First-principles data

HSE06+D3 run on Sn2Sb2Te4S [P-3m1, no. 164] finished: volume per atom = 28.9 Å^3/atom
r²SCAN run on Y4AgSe3 [R-3m], neutral Y vacancy finished: net moment change per monovacancy (ΔM_vac) = 0.00 Bohr magnetons
rev-vdW-DF2 run on As3Se2 [C2/m, no. 12] finished: volume per atom = 27.4 Å^3/atom
r²SCAN run on Ti5Ta [P-62m, no. 189], (0001)-oriented surface (remark: on the Ti side of (0001), next to Ti) finished: dissociative adsorption barrier of gas-phase CH4 (r2SCAN) = 0.177 eV, CH4 dissociation barrier relative to the adsorbed molecule at the r2SCAN level = 0.33 eV, ETS for CH4 dissociation in r2SCAN = 0.18 eV, final-state energy for CH4 dissociation onto adjacent sites (r2SCAN) = -1.61 eV
r2SCAN+rVV10 run on PdSbSe [P213] finished: bulk elastic modulus = 97 GPa
r2SCAN+U run on ilmenite-type NiMnO3 [R-3, no. 148], neutral Ni vacancy (V(Ni)) finished: net moment change per monovacancy (ΔM_vac) = 0.00 Bohr magnetons
r2SCAN+rVV10 run on BiPt2Te3 [P-3m1, no. 164], (0001)-oriented surface finished: specific surface energy = 0.39 J m-2
the study of a defect in HSE06 (in r2SCAN's lattice) run on CdAlSbSe [R3m, no. 160], Rh substituting for Cd (Rh(Cd)) finished: EA − E_VBM of the defect (HSE06) = 0.90 eV, min(ET − EV, EC − ET) for the deepest defect level in HSE06 = 0.38 eV